DFT results

Q: What does BEEF-vdW give for a neutral As monovacancy (site 3 of 5) in GaAl₆P₂As₅ in No. 160 (pure-element reservoirs, 42-atom supercell) (remark: doubtful: it includes the strain energy of another functional's geometry)?
A: The formation enthalpy is 3.7 eV.

Task: estimate the DFT (PBEsol) result for neutral interstitial In in In₅GaS₈ in No. 82 (pure-element reservoirs, 28-atom supercell).
Answer: formation enthalpy 1.0 eV